Computed values

The (001) surface plane of Ba1 Pt2 Y1 [Pmmn, no. 59] was studied in r2SCAN meta-GGA, where its work function Φ equals 1.68 eV.
The (22-1) surface plane of Co3 Ga1 Ni2 [C2/m, no. 12] was studied in r2SCAN meta-GGA, where its work function Φ equals 4.87 eV.
Within r2SCAN meta-GGA, the (311) surface plane of In1 Pd1 Sn1 [Cmce, no. 64] is found to have a work function Φ of 4.30 eV.
The (001) surface plane of Ca1 Ga4 La3 [Pmmn, no. 59] was studied in GGA-PBEsol, where its work function Φ equals 2.77 eV.
The (101) surface of RbMnZnAs2 [Pnma] was studied in r2SCAN meta-GGA, where its work function Φ equals 3.59 eV.
The (101) surface plane of Au1 H1 Th1 [Cmcm, no. 63] was studied in r2SCAN meta-GGA, where its work function Φ equals 3.48 eV.
Within r2SCAN meta-GGA, the (10-13) surface plane of Ga2 N2 Ti3 [P-3m1, no. 164] is found to have a work function Φ of 3.76 eV.
Within r2SCAN meta-GGA, the (110) surface plane of Pd1 Si1 Sr1 [P213, no. 198] is found to have a work function Φ of 2.53 eV.